theta-aluminium oxide (C2/m, monoclinic), (H(i) + Hf(Al)) complex, defect charge -1, Cs point symmetry by r2SCAN -> mean H–Al distance over 2 neighbors of the defect H atom in a 100-site cell with one k-point 1.750 Å, total spin moment m_spin 1 Bohr magnetons